First-principles data

We ran r²SCAN on a two-dimensional (2D) nanosheet of FeCoTe2 (remark: doubtful) and found that its density of states within about 0.2 eV of the Fermi level is 0.527 states/eV per atom. When orthorhombic SnGeSi2O8 (Cmm2, #35) (+3.6% axial strain in the [100] direction) is calculated with rigid-ion Morse (force field), the energy relative to the unstrained cell is 13.18 meV/atom and the uniaxial stress, positive in tension is 11.86 GPa.